Simulation summary

crystal; symmetry; method; result
ThH₂S; Pmmn; hybrid DFT (HSE06); "calculated least direct gap 2.64 eV; calculated band gap with spin-orbit coupling 2.58 eV; calculated least direct gap with spin-orbit coupling 2.58 eV"
PmCuOS; P4/nmm; DFT (r2SCAN); "field gradient Vzz (Cu) 0.32 ×10²¹ V/m²; field gradient's asymmetry (Cu) 0.00; quadrupole coupling size (Cu) 1.68 MHz; highest NQR line (Cu) 0.840 MHz; field gradient Vzz (O) 1.22 ×10²¹ V/m²; field gradient's asymmetry (O) 0.00"
Tl₂In₂TeSe₃; Fmm2; r2SCAN+rVV10; formation energy -0.6 eV/atom
Cu₂NiInS₄; I4̄2m; DFT (r2SCAN); "mean Bader basin volume (Cu) 13.3 Å³; mean Bader basin volume (Ni) 12.5 Å³; mean Bader basin volume (In) 18.4 Å³; mean Bader basin volume (S) 23.7 Å³"